Simulation summary

PBEsol on rescaled r2SCAN geometries predicts that cleavage through a sheet of Ir on Ru sites in the (0001) plane of Ru (space group P63/mmc) (3.95 Ir per nm² or 1 per 4 primitive cells of the plane, neutral cell, cut between atomic planes 2.13 Å apart) (remark: the same calculation in r2SCAN missed its lab check) has a relaxed ΔW_sep per Ir atom (bulk-to-surface E_seg, negative if embrittling) of -0.21 eV and a relative change in relaxed cleavage energy compared with the pristine crystal of -2.1 %.